DFT results

Calculations on Ni5AlAs (P4/mmm) with hybrid DFT (HSE06) yield a calculated band gap of 0.00 eV.
With r²SCAN+U+rVV10, we obtain for C$_{18}$H$_{30}$Ni$_2$O$_{24}$Zn (C2) a calculated band gap of 3.37 eV.
With hybrid DFT (HSE06), we obtain for Sr3InP3 (Cmce) a calculated band gap of 1.43 eV.
With DFT (r2SCAN), we obtain for Cs2HfMo3O12 (C2/c) a calculated band gap of 4.22 eV.